DFT results

Within r2SCAN+D3(BJ)+SOC, Nb₂TaS₆H₃ in #8 (remark: doubtful) is found to have a CBM effective mass of 0.78 m0. Within GGA-PBEsol, MnSrCs₂I₅Br in #107 (remark: doubtful) is found to have a CBM effective mass of 1.57 m0.